First-principles data

Cd2Zr3O8 (C2/m), -2.4% uniaxial strain along [001] by r2SCAN meta-GGA => longest distance from O to its first shell of neighbours 2.374 Å, mean transverse strain 0.706 %
Y2SiSe (R-3m), in the Sc2SiSe lattice by DFT-LDA => calculated band gap 0.0 eV
Al6Si5 (R-3c), -1.6% biaxial strain in the (0001) plane by MS-B86bl => volume 19 Å³ per atom
TiRhCuSn (F-43m) by DFT (PBEsol) (remark: doubtful: the cell is unstable against strain in DFT) => elastic constant C11 165.3 GPa, elastic constant C12 175.3 GPa, elastic constant C44 71.25 GPa
CaAu2Ge2 (I4/mmm), in the CaPd2Ge2 lattice by r2SCAN meta-GGA => resistivity times mean free path, ρλ (along c) 11.49 10⁻¹⁶ Ω m²
In3V2NiSe6 (P-62m) by HSE06 hybrid DFT => calculated band gap 0.0 eV
EuSb2O4I (P4/mmm) by DFT (PBEsol) => density 7.084 g/cm³, mean distance to the nearest neighbour 2.361 Å, lattice constant a 3.832 Å, lattice constant c 9.363 Å, mean distance from the Sb site to its 4 nearest neighbours 2.163 Å
SrTaP2O8 (C2/m), -1% biaxial strain parallel to (001) by WC => density of states within about 0.4 eV of the Fermi level 0.406 states/eV per atom
Sn2Ge3 (R3m) by HSE06 hybrid DFT => calculated band gap 0.0 eV
NaSe2F2 (C2/m) by DFT (PBEsol) => volume 18 Å³ per atom
Nb3Ru (Fm-3m), 5 GPa by HSE06 hybrid DFT => density of states within about 0.2 eV of the Fermi level 0.454 states/eV per atom, mean Fermi velocity 6.481 10⁵ m/s
Ag2HgPbTe4 (I-42m) by HSE06 hybrid DFT (remark: doubtful: it includes the strain energy of another functional's geometry) => formation energy -0.2 eV per atom
Ca2Pd3Si (R-3m), -1% biaxial strain parallel to (11-20) by DFT (PBEsol) => density of states within about 0.2 eV of the Fermi level 0.347 states/eV per atom, energy relative to the unstrained cell 2.426 meV/atom, mean in-plane stress, positive in tension -2.221 GPa
CrIr (Pmma) by vdW-DF3-opt1 => volume 13 Å³ per atom
MgPb5SSe5 (P2/m), +3% biaxial strain parallel to (001) by DFT-LDA => volume 26 Å³ per atom
InGa2 (I4_1/amd) by DFT (PBEsol) => density of states within about 0.4 eV of the Fermi level 0.426 states/eV per atom
NbO (Pm-3m), +3% biaxial strain parallel to (110) by SevenNet-0 (machine-learned potential) => energy relative to the unstrained cell 16.82 meV/atom, mean in-plane stress, positive in tension 6.933 GPa
cubic MgZrF6 by DFT (PBEsol) => volume 16 Å³ per atom
InGa2AlSb4 (Amm2) by DFT-LDA => formation energy -0.1 eV per atom
Ta2TiAl9 (Fmmm) by DFT (PBEsol) => bulk modulus 130 GPa
BSeCl (Amm2), +1% axial strain in the [010] direction by rVV10 => volume 24 Å³ per atom
K4GaBr5 (I4) by HSE06+BSE => binding energy of the lowest direct exciton 1.318 eV, energy of the lowest bright exciton 3.031 eV, refractive index at 589 nm with excitons 1.994
Na2CdZn3AlGaSe8 (P1) by r2SCAN meta-GGA => electron effective mass 0.17 electron masses
La4SeS3Cl4 (Pm) by DFT (PBEsol) => bulk modulus 71 GPa
Bi2TlO4F (C2/m) by SevenNet-l3i5 (machine-learned potential) => volume 15 Å³ per atom
YNi (Pm-3m), in the YPt lattice by DFT (PBEsol) => magnetic moment 0.0 μB per atom
ordered Ca0.25Sr0.75S (P4/mmm) by PET-OMat-S (machine-learned potential) => lowest optical phonon at the zone centre (negative if imaginary) 63.21 cm⁻¹, mean lattice thermal conductivity at 300 K 7.006 W/(m K), lattice thermal conductivity across the c axis at 300 K 7.388 W/(m K), lattice thermal conductivity along the c axis at 300 K 6.242 W/(m K), mean lattice thermal conductivity at 300 K with a single isotope of each element 7.052 W/(m K)
Ti6SeO5 (P-62m) by BEEF-vdW => formation energy -2.0 eV per atom
Ti2Ni2GeSi (R3m), in the Ti2Pt2GeSi lattice by HSE12s => calculated band gap 0.4 eV
NaLiS (F-43m) by PBEsol+D3(BJ) => calculated smallest direct gap 3.270 eV
Ta2V3Mn (R-3m) by PET-OMat-S (machine-learned potential) (remark: without LO-TO splitting) => highest zone-center phonon 391 cm⁻¹
TaSiGe (P4/nmm) by PET-OMAD-S (machine-learned potential) => volume 16 Å³ per atom